Relaxed structures from a DFT study of F on N's site at the threading mixed (a+c) dislocation in GaN (P63mc)

They can include metastable forms and reference structures, such as a clean host or a free molecule. Learned potentials proposed many of the starting structures, and made any amorphous part.

The defect in the dipole's cell (FGa336N335, charge +1, net moment 1 μB), relaxed in r2SCAN:
672
Lattice="19.2073 -19.3712 2.4399 18.9034 19.3712 -3.2153 0 0 10.3674" pbc="T T T"
N 21.72 9.212 -1.769
N 16.986 11.98 -1.819
N 23.351 11.993 -1.785
N 20.192 11.977 -1.734
N 15.62 14.822 -1.732
N 18.796 14.756 -1.62
N 21.954 14.759 -1.617
Ga 28.042 7.45 -1.52
Ga 13.709 10.117 -1.519
Ga 15.305 7.271 -1.365
Ga 26.456 10.163 -1.376
N 20.65 17.536 -1.403
N 17.479 17.57 -1.391
Ga 24.916 7.425 -1.209
Ga 16.916 10.101 -1.242
Ga 23.31 10.157 -1.175
Ga 15.4 12.934 -1.244
Ga 24.951 12.916 -1.18
Ga 26.616 4.721 -1.145
Ga 18.556 7.341 -1.13
Ga 21.763 7.385 -1.085
Ga 20.132 10.125 -1.131
Ga 18.612 12.889 -1.089
Ga 21.797 12.904 -1.071
Ga 23.506 4.65 -0.953
Ga 20.334 4.61 -0.919
Ga 17.268 15.694 -0.94
Ga 20.412 15.673 -0.906
Ga 28.582 2.099 -0.824
Ga 22.288 1.869 -0.655
Ga 25.438 1.93 -0.727
Ga 19.114 18.458 -0.678
Ga 35.338 0.974 -0.606
Ga 32.202 1.261 -0.607
Ga 19.133 1.822 -0.635
Ga 30.289 -0.49 -0.519
Ga 27.28 -0.753 -0.398
N 32.567 4.78 -0.385
N 7.084 4.646 -0.273
Ga 29.197 -3.391 -0.056
Ga 12.849 0.539 -0.126
Ga 34.169 3.785 -0.114
N 10.357 4.58 -0.103
N 8.865 7.403 -0.056
Ga 9.886 0.843 0.036
Ga 6.739 0.915 0.049
Ga 3.576 0.922 0.067
N 10.529 10.215 0.115
N 29.549 4.804 0.249
N 12.122 7.325 0.237
Ga 16.781 -3.8 0.304
Ga 5.448 3.698 0.272
Ga 8.657 3.666 0.339
N 13.722 4.406 0.412
N 27.979 7.474 0.42
Ga 7.21 6.472 0.459
N 13.744 10.149 0.456
Ga 11.929 3.573 0.565
N 15.337 7.271 0.609
N 26.409 10.186 0.568
N 12.2 -4.772 0.718
Ga 31.184 4.095 0.701
Ga 10.428 6.412 0.652
N 24.892 7.42 0.737
N 16.93 10.111 0.723
N 15.403 12.957 0.727
Ga 15.394 -6.589 0.822
F 31.972 -4.572 0.754
N 26.591 4.693 0.796
N 18.571 7.325 0.833
N 20.125 10.131 0.826
N 23.284 10.167 0.775
N 24.902 12.949 0.769
N 10.644 -7.437 0.877
Ga 31.351 -6.491 0.877
N 17.129 4.5 0.928
Ga 29.605 6.611 0.87
N 21.762 7.374 0.869
Ga 12.084 9.195 0.894
N 18.595 12.913 0.871
N 21.764 12.929 0.883
N 20.361 4.579 1.041
N 23.519 4.624 0.998
Ga 13.676 6.281 1.033
N 17.202 15.723 1.022
N 20.36 15.706 1.05
N 33.51 -1.657 1.055
N 28.645 2.014 1.126
Ga 28.021 9.276 1.052
N 7.557 -7.387 1.234
Ga 13.842 -4.064 1.176
N 25.483 1.883 1.231
Ga 15.299 9.146 1.223
Ga 13.761 11.978 1.157
Ga 12.276 -6.584 1.326
N 9.231 -4.665 1.265
N 32.251 1.321 1.332
N 16.008 1.638 1.348
N 19.162 1.779 1.324
N 22.323 1.835 1.302
Ga 26.503 6.535 1.301
Ga 24.886 9.249 1.339
N 19.066 18.494 1.275
N 30.295 -0.517 1.398
N 35.37 1.033 1.353
Ga 28.191 3.842 1.386
Ga 16.962 6.388 1.415
Ga 18.529 9.187 1.425
Ga 16.974 11.958 1.4
Ga 10.694 -9.239 1.491
N 6.175 -4.607 1.502
Ga 33.471 -3.485 1.485
N 27.338 -0.824 1.545
Ga 23.375 6.479 1.512
Ga 21.729 9.221 1.463
Ga 20.183 11.968 1.495
Ga 23.355 11.99 1.45
Ga 15.589 14.768 1.536
N 11.204 -1.983 1.561
N 21.065 -0.965 1.636
N 24.218 -0.92 1.585
Ga 15.602 3.508 1.586
Ga 20.197 6.445 1.55
Ga 18.766 14.737 1.616
Ga 21.935 14.744 1.617
N 8.066 -1.847 1.688
N 14.76 -1.363 1.698
N 17.894 -1.058 1.709
Ga 18.809 3.648 1.739
Ga 25.132 3.739 1.661
Ga 9.17 -6.503 1.776
Ga 10.834 -3.822 1.846
N 29.366 -3.501 1.833
N 4.909 -1.83 1.774
Ga 35.181 -0.831 1.792
N 12.832 0.572 1.803
Ga 21.995 3.698 1.754
N 34.143 3.863 1.819
Ga 17.467 17.54 1.836
Ga 20.629 17.516 1.827
N 23.003 -3.71 1.906
N 26.184 -3.667 1.913
Ga 32.103 -0.591 1.9
Ga 27.143 1.053 1.949
N 19.857 -3.751 1.998
N 3.604 0.946 2.022
N 6.764 0.944 2.003
N 9.901 0.887 1.988
Ga 23.958 0.955 2.011
Ga 30.362 1.489 2.003
N 23.073 -14.723 2.13
N 24.808 -6.46 2.136
Ga 7.779 -3.706 2.138
Ga 17.665 0.828 2.094
Ga 20.798 0.91 2.058
Ga 33.854 2.013 2.139
N 19.902 -14.723 2.198
N 23.267 -9.227 2.248
N 21.615 -6.49 2.166
N 16.761 -3.883 2.24
Ga 29.021 -1.662 2.236
Ga 14.652 0.577 2.246
N 5.475 3.724 2.229
N 21.63 -11.982 2.268
N 24.83 -11.966 2.252
N 20.09 -9.25 2.348
N 26.488 -9.193 2.313
N 28.06 -6.397 2.288
Ga 4.656 -3.689 2.268
Ga 22.696 -1.838 2.347
Ga 25.855 -1.781 2.311
N 8.69 3.704 2.302
N 16.784 -14.66 2.388
N 18.474 -11.971 2.428
N 18.468 -6.541 2.357
Ga 19.542 -1.885 2.419
Ga 12.881 -1.403 2.403
Ga 9.713 -1 2.388
N 7.235 6.493 2.419
Ga 19.616 -18.45 2.548
Ga 16.385 -2.037 2.522
Ga 3.368 -0.919 2.509
Ga 6.533 -0.927 2.461
N 11.964 3.602 2.525
N 31.064 3.752 2.512
N 16.935 -9.259 2.609
Ga 24.633 -4.582 2.618
N 10.465 6.435 2.618
Ga 21.48 -15.682 2.734
N 15.335 -11.938 2.745
Ga 21.47 -4.624 2.662
Ga 27.914 -4.468 2.656
Ga 11.567 1.702 2.719
Ga 8.391 1.821 2.733
Ga 5.222 1.854 2.723
Ga 18.339 -15.676 2.847
Ga 23.228 -7.372 2.82
N 15.336 -6.56 2.76
N 31.385 -6.361 2.806
Ga 18.376 -4.686 2.841
Ga 2.058 1.851 2.75
N 29.545 6.539 2.808
Ga 20.062 -12.919 2.942
Ga 23.223 -12.906 2.854
Ga 21.693 -10.154 2.929
Ga 24.871 -10.122 2.904
Ga 20.081 -7.412 2.934
Ga 26.432 -7.317 2.871
Ga 7.103 4.617 2.949
Ga 32.67 4.682 2.863
N 12.117 9.202 2.866
Ga 28.078 -10.112 3.041
N 13.786 -9.241 3.002
N 13.723 -3.776 2.994
N 13.734 6.3 3.011
N 27.971 9.243 2.993
Ga 18.549 -10.164 3.11
Ga 10.362 4.533 3.11
N 13.728 12.057 3.118
Ga 16.939 -12.886 3.176
N 12.203 -11.895 3.19
Ga 16.963 -7.442 3.223
Ga 29.652 -7.28 3.175
N 26.449 6.487 3.245
Ga 8.848 7.38 3.161
N 15.313 9.168 3.194
N 12.214 -6.526 3.265
Ga 15.312 -4.722 3.317
N 28.097 3.74 3.325
N 24.855 9.232 3.285
Ga 10.481 10.188 3.33
Ga 15.412 -10.144 3.439
N 10.637 -9.206 3.432
N 33.27 -3.54 3.366
N 16.981 6.378 3.38
Ga 12.079 7.294 3.447
N 18.533 9.192 3.385
N 21.717 9.213 3.415
N 16.969 11.989 3.365
N 23.347 11.994 3.4
N 15.536 3.522 3.524
Ga 29.695 4.747 3.493
N 20.183 6.425 3.507
N 23.34 6.447 3.462
N 20.183 11.981 3.451
N 15.517 14.83 3.488
Ga 13.831 -12.8 3.586
Ga 31.694 -4.606 3.559
N 25.069 3.681 3.607
Ga 13.756 4.414 3.648
N 18.755 14.764 3.574
N 21.94 14.761 3.57
Ga 13.838 -7.446 3.661
N 9.108 -6.461 3.72
N 35.136 -0.818 3.744
N 18.766 3.62 3.696
N 21.945 3.655 3.708
Ga 28.042 7.45 3.664
Ga 13.683 10.143 3.679
N 10.737 -3.736 3.781
N 32.103 -0.598 3.833
Ga 15.3 7.279 3.821
Ga 26.455 10.163 3.808
N 20.644 17.536 3.783
N 17.468 17.567 3.793
Ga 12.266 -10.106 3.86
N 27.089 0.978 3.908
N 30.297 1.339 3.94
Ga 16.907 10.107 3.942
Ga 15.364 12.929 3.946
Ga 12.35 -4.727 3.964
N 17.616 0.788 4.043
N 20.746 0.861 4.011
N 23.901 0.899 3.966
Ga 26.619 4.717 4.039
Ga 24.916 7.424 3.975
Ga 23.308 10.157 4.009
Ga 24.949 12.916 4.005
Ga 10.711 -7.416 4.121
N 7.709 -3.655 4.083
N 33.847 2.082 4.088
Ga 17.084 4.55 4.142
Ga 18.554 7.344 4.054
Ga 21.762 7.385 4.099
Ga 20.128 10.128 4.053
Ga 18.597 12.892 4.098
Ga 21.792 12.905 4.114
N 4.597 -3.649 4.219
N 28.982 -1.781 4.211
N 14.615 0.55 4.179
Ga 23.509 4.647 4.231
N 22.651 -1.89 4.301
N 25.817 -1.843 4.265
Ga 33.505 -1.707 4.313
N 12.825 -1.324 4.339
N 9.652 -0.946 4.347
Ga 20.335 4.61 4.265
Ga 17.198 15.699 4.256
Ga 20.389 15.673 4.28
N 19.494 -1.94 4.373
N 6.473 -0.879 4.416
Ga 28.596 2.087 4.363
N 19.642 -18.419 4.504
Ga 7.584 -7.386 4.476
Ga 9.261 -4.69 4.51
N 16.383 -2.115 4.472
N 3.313 -0.879 4.462
Ga 19.136 1.822 4.549
Ga 22.295 1.866 4.529
Ga 25.453 1.915 4.456
Ga 19.103 18.454 4.507
N 21.426 -4.666 4.613
N 24.617 -4.622 4.576
Ga 30.313 -0.527 4.65
Ga 35.352 0.981 4.584
Ga 32.204 1.254 4.571
Ga 15.985 1.711 4.571
N 21.499 -15.659 4.688
Ga 6.169 -4.622 4.739
N 27.911 -4.544 4.653
N 11.503 1.789 4.677
N 2.007 1.89 4.703
N 5.177 1.895 4.678
N 8.351 1.871 4.689
N 18.347 -15.642 4.797
N 23.234 -12.889 4.809
N 23.21 -7.388 4.775
N 26.441 -7.339 4.835
N 18.302 -4.744 4.785
Ga 11.152 -2.071 4.795
Ga 24.204 -0.885 4.815
Ga 27.349 -0.811 4.765
N 32.571 4.783 4.797
N 20.056 -12.902 4.891
N 21.68 -10.152 4.88
N 24.88 -10.12 4.862
N 20.038 -7.433 4.881
Ga 8.036 -1.881 4.915
Ga 14.732 -1.283 4.936
Ga 17.875 -0.997 4.931
Ga 21.045 -0.926 4.863
N 7.085 4.646 4.911
N 28.109 -10.109 5.007
Ga 4.884 -1.851 5.003
N 16.909 -12.864 5.117
N 18.514 -10.165 5.055
N 29.709 -7.293 5.134
Ga 22.989 -3.675 5.132
Ga 26.189 -3.627 5.114
Ga 12.851 0.539 5.058
Ga 34.17 3.785 5.069
N 10.358 4.581 5.081
N 8.864 7.404 5.129
N 16.895 -7.474 5.165
Ga 19.847 -3.711 5.231
Ga 9.887 0.844 5.22
Ga 6.741 0.915 5.233
Ga 18.109 -17.499 5.264
N 15.195 -4.814 5.254
Ga 29.454 -3.53 5.293
Ga 3.58 0.923 5.252
N 10.522 10.221 5.306
Ga 19.957 -14.753 5.433
Ga 23.11 -14.749 5.36
N 15.355 -10.163 5.38
Ga 21.613 -6.462 5.398
Ga 24.787 -6.429 5.364
N 31.329 -4.417 5.396
N 29.548 4.806 5.432
N 12.121 7.332 5.421
N 13.762 -12.848 5.526
Ga 21.66 -11.99 5.501
Ga 24.838 -11.975 5.478
Ga 23.27 -9.215 5.478
Ga 26.467 -9.188 5.532
Ga 28.008 -6.372 5.498
Ga 16.785 -3.8 5.487
Ga 5.449 3.699 5.456
Ga 8.658 3.667 5.523
Ga 16.859 -14.707 5.629
Ga 20.115 -9.239 5.585
N 13.763 -7.481 5.601
Ga 18.489 -6.512 5.597
N 13.723 4.411 5.597
Ga 7.21 6.472 5.642
N 27.978 7.475 5.604
N 13.719 10.194 5.648
Ga 18.525 -11.987 5.668
Ga 11.931 3.575 5.749
N 12.203 -10.138 5.799
Ga 10.429 6.415 5.835
N 15.33 7.286 5.792
N 26.407 10.186 5.752
Ga 16.982 -9.269 5.851
N 12.2 -4.772 5.902
Ga 31.186 4.103 5.882
N 24.891 7.421 5.92
N 16.922 10.123 5.906
N 15.374 12.968 5.908
Ga 15.399 -11.974 5.987
Ga 15.395 -6.588 6.005
Ga 31.264 -6.33 5.967
N 26.591 4.694 5.98
N 18.568 7.331 6.016
N 20.12 10.135 6.009
N 23.282 10.169 5.959
N 24.899 12.949 5.953
N 10.643 -7.437 6.06
N 17.127 4.506 6.112
Ga 29.604 6.613 6.054
N 21.761 7.376 6.052
Ga 12.08 9.206 6.076
N 18.579 12.915 6.055
N 21.757 12.93 6.067
Ga 13.843 -9.27 6.246
N 20.36 4.581 6.224
N 23.518 4.625 6.181
Ga 13.675 6.287 6.216
Ga 28.02 9.277 6.236
N 17.125 15.722 6.206
N 20.333 15.705 6.233
N 33.495 -1.677 6.263
N 28.648 2.016 6.313
Ga 13.687 12.074 6.298
Ga 12.272 -11.932 6.433
N 7.555 -7.387 6.418
N 9.229 -4.665 6.449
Ga 13.843 -4.064 6.359
N 25.483 1.883 6.413
Ga 15.285 9.171 6.398
Ga 12.276 -6.584 6.51
N 35.365 1.02 6.542
N 32.246 1.323 6.511
N 16.007 1.64 6.531
N 19.162 1.781 6.507
N 22.323 1.836 6.485
Ga 26.502 6.537 6.485
Ga 24.884 9.251 6.522
N 19.046 18.49 6.46
Ga 33.173 -3.546 6.561
N 30.294 -0.531 6.574
Ga 28.191 3.844 6.567
Ga 16.957 6.396 6.597
Ga 18.521 9.194 6.607
Ga 21.726 9.223 6.646
Ga 16.949 11.974 6.581
Ga 23.351 11.992 6.634
Ga 10.694 -9.239 6.674
N 6.17 -4.607 6.687
N 11.204 -1.983 6.745
N 27.337 -0.833 6.712
Ga 20.194 6.448 6.733
Ga 23.373 6.481 6.695
Ga 20.173 11.973 6.677
Ga 15.433 14.795 6.664
N 21.066 -0.963 6.819
N 24.219 -0.919 6.769
Ga 15.601 3.51 6.769
Ga 25.131 3.74 6.842
Ga 18.72 14.742 6.787
Ga 21.919 14.747 6.798
N 8.065 -1.847 6.872
N 14.761 -1.362 6.881
N 17.894 -1.056 6.892
Ga 18.808 3.651 6.921
Ga 21.994 3.699 6.937
Ga 9.168 -6.503 6.96
Ga 10.833 -3.822 7.03
N 4.907 -1.83 6.958
Ga 35.161 -0.854 6.983
N 12.832 0.572 6.987
N 34.143 3.86 7.002
Ga 17.436 17.535 7.015
Ga 20.615 17.515 7.008
N 23.004 -3.709 7.087
N 26.187 -3.665 7.075
Ga 32.099 -0.58 7.084
Ga 27.139 1.052 7.119
N 18.057 -17.458 7.217
N 19.858 -3.75 7.181
N 29.392 -3.523 7.238
N 3.603 0.945 7.206
N 6.764 0.943 7.187
N 9.901 0.887 7.171
Ga 20.797 0.911 7.24
Ga 23.957 0.956 7.193
Ga 30.366 1.507 7.19
N 23.074 -14.723 7.314
N 21.615 -6.489 7.35
N 24.807 -6.46 7.322
Ga 7.776 -3.706 7.322
Ga 17.664 0.829 7.277
Ga 33.853 2.01 7.32
N 19.905 -14.721 7.382
N 24.829 -11.967 7.436
N 23.267 -9.226 7.432
N 16.762 -3.882 7.423
Ga 28.99 -1.613 7.435
Ga 14.652 0.578 7.43
N 5.475 3.724 7.413
N 21.631 -11.981 7.452
N 20.09 -9.249 7.532
N 26.484 -9.197 7.495
N 18.468 -6.54 7.54
N 28.044 -6.404 7.465
Ga 4.648 -3.689 7.453
Ga 22.694 -1.837 7.528
Ga 25.848 -1.78 7.489
N 8.69 3.704 7.486
N 16.785 -14.66 7.572
N 18.475 -11.971 7.612
Ga 19.542 -1.884 7.602
Ga 12.881 -1.403 7.587
Ga 9.712 -1.001 7.572
Ga 6.531 -0.927 7.645
N 7.237 6.496 7.603
Ga 19.623 -18.447 7.734
Ga 16.385 -2.036 7.705
Ga 3.363 -0.92 7.693
N 11.965 3.602 7.708
N 31.062 3.752 7.691
N 16.935 -9.258 7.793
Ga 21.47 -4.624 7.844
Ga 24.626 -4.582 7.795
N 10.466 6.436 7.802
Ga 21.482 -15.681 7.918
N 15.336 -11.937 7.929
N 15.336 -6.56 7.944
N 31.306 -6.248 7.943
Ga 27.816 -4.502 7.858
Ga 11.567 1.701 7.902
Ga 2.055 1.849 7.934
Ga 8.391 1.821 7.917
Ga 5.221 1.854 7.907
Ga 18.342 -15.673 8.032
Ga 23.224 -12.906 8.038
Ga 23.226 -7.372 8.005
Ga 18.377 -4.686 8.024
Ga 32.67 4.679 8.047
N 29.546 6.54 7.991
Ga 20.063 -12.918 8.126
Ga 21.693 -10.154 8.113
Ga 24.869 -10.124 8.088
Ga 20.081 -7.412 8.118
Ga 26.428 -7.327 8.058
Ga 7.104 4.618 8.133
N 12.122 9.202 8.05
Ga 28.077 -10.109 8.224
N 13.786 -9.24 8.185
N 13.723 -3.775 8.177
N 13.735 6.299 8.195
N 27.972 9.244 8.176
Ga 18.549 -10.164 8.294
Ga 29.665 -7.261 8.329
Ga 10.362 4.532 8.293
Ga 8.851 7.383 8.345
N 13.774 12.029 8.281
Ga 16.939 -12.885 8.359
N 12.204 -11.894 8.374
Ga 16.963 -7.441 8.406
N 12.213 -6.526 8.449
Ga 31.045 -4.3 8.382
N 26.448 6.49 8.428
N 15.329 9.155 8.37
Ga 15.312 -4.721 8.501
N 32.993 -3.577 8.524
N 28.094 3.749 8.506
N 24.857 9.232 8.468
Ga 10.487 10.187 8.514
Ga 15.412 -10.143 8.622
N 10.637 -9.205 8.615
N 16.985 6.374 8.562
N 23.34 6.449 8.645
Ga 12.08 7.291 8.631
N 18.538 9.188 8.568
N 15.536 3.522 8.707
Ga 29.696 4.748 8.678
N 20.184 6.424 8.69
Ga 13.832 -12.798 8.77
Ga 13.838 -7.445 8.845
N 25.064 3.689 8.788
Ga 13.755 4.412 8.83
N 9.107 -6.461 8.903
N 35.096 -0.833 8.931
N 18.765 3.62 8.879
N 21.943 3.657 8.891
Ga 12.266 -10.105 9.044
N 10.735 -3.736 8.965
N 32.071 -0.577 9.019
Ga 12.35 -4.726 9.148
N 23.891 0.904 9.149
N 27.064 1.004 9.079
N 30.289 1.366 9.126
N 17.614 0.788 9.226
N 20.741 0.862 9.194
Ga 10.71 -7.415 9.305
N 7.705 -3.656 9.267
N 33.843 2.085 9.269
Ga 17.084 4.548 9.325
N 4.588 -3.649 9.403
N 25.788 -1.835 9.446
N 28.894 -1.657 9.373
N 14.613 0.55 9.363
N 22.635 -1.89 9.482
Ga 33.437 -1.743 9.456
N 12.823 -1.324 9.522
N 9.65 -0.947 9.531
N 19.487 -1.94 9.556
N 3.304 -0.88 9.646
N 6.469 -0.88 9.6
N 19.639 -18.422 9.689
Ga 7.582 -7.385 9.659
Ga 9.259 -4.69 9.693
N 16.38 -2.116 9.656
N 21.41 -4.669 9.795
N 24.576 -4.625 9.753
N 27.757 -4.56 9.806
Ga 15.983 1.712 9.755
N 21.498 -15.66 9.872
Ga 6.163 -4.621 9.922
N 11.502 1.789 9.86
N 2.002 1.888 9.887
N 5.174 1.894 9.861
N 8.349 1.871 9.873
N 18.345 -15.646 9.981
N 23.235 -12.889 9.992
N 24.882 -10.119 10.046
N 23.21 -7.391 9.959
N 26.45 -7.341 10.024
N 18.296 -4.746 9.969
Ga 11.151 -2.071 9.979
Ga 21.035 -0.924 10.047
Ga 24.18 -0.878 9.999
N 20.056 -12.904 10.075
N 21.68 -10.153 10.064
N 20.036 -7.435 10.065
Ga 8.033 -1.881 10.099
Ga 14.73 -1.284 10.119
Ga 17.871 -0.996 10.115
N 18.514 -10.166 10.238
N 28.115 -10.099 10.192
Ga 4.878 -1.852 10.186
N 16.909 -12.866 10.3
N 16.894 -7.475 10.349
N 29.753 -7.242 10.327
Ga 22.964 -3.675 10.319
Ga 26.109 -3.616 10.325
Ga 18.104 -17.505 10.448
N 15.193 -4.815 10.438
Ga 19.838 -3.711 10.415
Ga 23.11 -14.749 10.544
Ga 24.786 -6.43 10.546
Ga 19.956 -14.755 10.617
N 15.355 -10.165 10.563
Ga 21.611 -6.463 10.582
N 13.761 -12.85 10.71
Ga 21.66 -11.991 10.685
Ga 24.838 -11.975 10.662
Ga 23.27 -9.216 10.662
Ga 26.468 -9.186 10.72
Ga 28.007 -6.35 10.693
Ga 16.858 -14.709 10.812
Ga 20.115 -9.241 10.769
N 13.763 -7.482 10.784
Ga 18.488 -6.512 10.781
Ga 18.525 -11.988 10.851
N 12.203 -10.138 10.983
Ga 16.981 -9.269 11.035
Ga 15.399 -11.975 11.171
Ga 13.843 -9.27 11.429
Ga 12.273 -11.933 11.617
N 18.048 -17.463 12.4
